First-principles data

Within HSE06 on r2SCAN+rVV10 geometries, an isolated slab with 3 metal-atom layers built from bulk ferroelectric Pca21 HfO2 in the (111) orientation (polar axis c, with 1 × (F⁻ added on the positive face and O replaced by F on the negative face) per 45 Å² cell) (remark: not checked against measurements; the k-mesh can miss a band edge) is found to have an electron affinity (from the bulk band edge, polarization's positive face) of 2.55 eV and an electron affinity (from the bulk band edge, polarization's negative face) of 1.94 eV.

Within HSE06 on r2SCAN+rVV10 geometries, an isolated slab with 2 metal-atom layers built from bulk ferroelectric Pca21 ZrO2 in the (111) orientation (polar axis c, with 4 H2O taken up on each face and 1 × (H⁺ taken off on the positive face and H⁺ added on the negative face) per 46 Å² cell) (remark: not checked against measurements; some molecules are loosely bound and turn easily; sensitive to the arrangement of H; the k-mesh can miss a band edge) is found to have an electron affinity (from the bulk band edge, polarization's positive face) of 1.44 eV and an electron affinity (from the bulk band edge, polarization's negative face) of 0.76 eV.